Simulation summary

formula; case; functional; remark; result; measured
AgCuS(100) with a NiAl(111) overlayer; -; r2SCAN+rVV10 with HSE06 band edges; this method failed a lab check: a barrier's change between two metals on one substrate; "barrier height ΦBn 0.61 eV; barrier height ΦBp 0.52 eV"; -
Ca/AlGaSb2(110) Schottky junction; -; r2SCAN with HSE06 band edges; "this method failed a lab check: a barrier's change between two contacts on one III–V crystal; this method failed a lab check: a barrier's change between two nitrides or other such compounds on Si or Ge"; "barrier height ΦBn 0.02 eV; barrier height ΦBp 0.83 eV"; -
Hf on GaSb(001); -; r2SCAN with HSE06 band edges; "this method failed a lab check: a barrier's change between two contacts on one III–V crystal; this method failed a lab check: a barrier's change between two nitrides or other such compounds on Si or Ge"; "barrier height ΦBn 0.31 eV; barrier height ΦBp 0.23 eV"; -
Pt(111) on BeAl2O4(101) (olivine structure); -; r2SCAN+rVV10 with HSE06 band edges; -; barrier height ΦBn 5.23 eV; -
CaTiSiO5(100) with a Pt2Ge(10-10) overlayer; -; r2SCAN+rVV10 with HSE06 band edges; this method failed a lab check: a barrier's change between two metals on one substrate; "barrier height ΦBn 0.95 eV; barrier height ΦBp 3.78 eV"; -
I4/mmm NbPd3(001) on I-42m Cu2CdGeSe4(001); -; r2SCAN+rVV10 with HSE06 band edges; this method failed a lab check: a barrier's change between two metals on one substrate; "barrier height ΦBn 0.44 eV; barrier height ΦBp 0.39 eV"; -
ScPdSb(110) with a LaRu2(110) overlayer; -; r2SCAN+rVV10 with HSE06 band edges; this method failed a lab check: a barrier's change between two metals on one substrate; "barrier height ΦBn 0.43 eV; barrier height ΦBp -0.03 eV"; -
Fddd TiSi2(010) on P42/nmc ZrO2(001); -; r2SCAN+rVV10 with HSE06 band edges; this method failed a lab check: a barrier's change between two metals on one substrate; "barrier height ΦBn 0.92 eV; barrier height ΦBp 4.78 eV"; -
Cl interstitial at the TiGe2/Ge interface with TiGe2(010) ∥ Ge(001); 1.24×10¹⁴/cm²; HSE06; "another sort of site lies lower; an idealized interface; the same calculation in r2SCAN failed its lab check"; "n-type Schottky barrier height 0.54 eV; hole Schottky barrier height 0.21 eV"; -
CaGa2As2(10-14) with a TiSi2(001) [Fddd] overlayer; -; r2SCAN+rVV10 with HSE06 band edges; this method failed a lab check: a barrier's change between two metals on one substrate; "barrier height ΦBn 0.78 eV; barrier height ΦBp -0.38 eV"; -
Ni3Si on 3C-SiC(110); -; r2SCAN with HSE06 band edges; this method failed its lab check; "barrier height ΦBn 0.70 eV; barrier height ΦBp 1.52 eV"; -
BaCl2(001) with a Ni3Sn4(20-1) overlayer; -; r2SCAN+rVV10 with HSE06 band edges; this method failed a lab check: a barrier's change between two metals on one substrate; "barrier height ΦBn 2.63 eV; barrier height ΦBp 3.62 eV"; -
monolayer GeS in contact with Pt(110); -; r2SCAN+rVV10 with HSE06 band edges; "the sheet didn't stay whole; this method failed a lab check: a barrier's change between two contacts, against spectra"; "barrier height ΦBn 1.001 eV; barrier height ΦBp 1.399 eV"; -
Ba/ZnTe(001) Schottky junction; -; r2SCAN with HSE06 band edges; "this method failed a lab check: a barrier's change between two contacts on one III–V crystal; this method failed a lab check: a barrier's change between two nitrides or other such compounds on Si or Ge"; "barrier height ΦBn 0.41 eV; barrier height ΦBp 1.55 eV"; -
Ni2Si/3C-SiC(001) Schottky junction; -; r2SCAN with HSE06 band edges; this method failed its lab check; "barrier height ΦBn 0.56 eV; barrier height ΦBp 1.66 eV"; Ni2Si on SiC (4H): Schottky barrier for electrons 1.5 eV (effective barrier of inhomogeneous contact, area-corrected Richardson plot, I-V-T Richardson plot), Schottky barrier for holes 0.75 eV (Al-implanted p-type, 1e20 cm-3, annealed ohmic contact, thermionic field emission analysis, contact resistivity vs temperature)
AgAlO2(10-10) with a Hf2S(0001) overlayer; -; r2SCAN+rVV10 with HSE06 band edges; this method failed a lab check: a barrier's change between two metals on one substrate; "barrier height ΦBn 0.34 eV; barrier height ΦBp 2.53 eV"; -
TaNi2/AlGaAs2(001) Schottky junction; -; r2SCAN with HSE06 band edges; this method failed its lab check; "barrier height ΦBn 0.94 eV; barrier height ΦBp 0.80 eV"; -
YScO3(001) with a ScAl3(110) overlayer; -; r2SCAN+rVV10 with HSE06 band edges; this method failed a lab check: a barrier's change between two metals on one substrate; "barrier height ΦBn 3.07 eV; barrier height ΦBp 3.23 eV"; -
Hf5Ge3 on Ge(001); -; r2SCAN with HSE06 band edges; -; "barrier height ΦBn 0.75 eV; barrier height ΦBp -0.10 eV"; -
Li/Ge(111) Schottky junction; -; r2SCAN with HSE06 band edges; -; "barrier height ΦBn 0.46 eV; barrier height ΦBp 0.20 eV"; -
TiAl2 on 3C-SiC(110); -; r2SCAN with HSE06 band edges; this method failed its lab check; "barrier height ΦBn 0.48 eV; barrier height ΦBp 1.74 eV"; -
Ta2Co/GaSb(001) Schottky junction; -; r2SCAN with HSE06 band edges; this method failed its lab check; "barrier height ΦBn 0.45 eV; barrier height ΦBp 0.09 eV"; -
HfIr3/AlN(0001) Schottky junction; -; r2SCAN with HSE06 band edges; this method failed its lab check; "barrier height ΦBn 2.94 eV; barrier height ΦBp 2.67 eV"; -
Cu3NbSe4(110) with a Pt2Si(112) overlayer; -; r2SCAN+rVV10 with HSE06 band edges; this method failed a lab check: a barrier's change between two metals on one substrate; "barrier height ΦBn 1.14 eV; barrier height ΦBp 1.01 eV"; -
monolayer PtTe2 in contact with WSi2(110); -; r2SCAN+rVV10 with HSE06 band edges; this method failed a lab check: a barrier's change between two contacts, against spectra; "barrier height ΦBn 0.81 eV; barrier height ΦBp -0.159 eV"; -
IrGa/AlN(0001) Schottky junction; -; r2SCAN with HSE06 band edges; this method failed its lab check; "barrier height ΦBn 2.61 eV; barrier height ΦBp 3.00 eV"; -
MgI2(0001) with a TiAl3(101) overlayer; -; r2SCAN+rVV10 with HSE06 band edges; this method failed a lab check: a barrier's change between two metals on one substrate; "barrier height ΦBn 1.15 eV; barrier height ΦBp 2.98 eV"; -
Immm Nb3B4(101) on R3m InSe(0001); -; r2SCAN+rVV10 with HSE06 band edges; this method failed a lab check: a barrier's change between two metals on one substrate; "barrier height ΦBn 0.50 eV; barrier height ΦBp 0.62 eV"; -
Bi2Al4O9(100) with a MoSi2(001) overlayer; -; r2SCAN+rVV10 with HSE06 band edges; this method failed a lab check: a barrier's change between two metals on one substrate; "barrier height ΦBn 2.70 eV; barrier height ΦBp 1.16 eV"; -
ScVO4(110) with a TaC(100) overlayer; -; r2SCAN+rVV10 with HSE06 band edges; this method failed a lab check: a barrier's change between two metals on one substrate; "barrier height ΦBn 0.42 eV; barrier height ΦBp 3.72 eV"; -
SiN0.8O0.8/monolayer WS2; -; r2SCAN with hybrid band edges; "a learned potential made the glass; this method failed its lab check"; "conduction band offset (CBO, barrier for electrons) 2.392 eV; valence band offset (VBO, barrier for holes) 1.946 eV"; -
ScGa2/GaN(000-1) Schottky junction; -; r2SCAN with HSE06 band edges; this method failed its lab check; "barrier height ΦBn 0.45 eV; barrier height ΦBp 2.70 eV"; -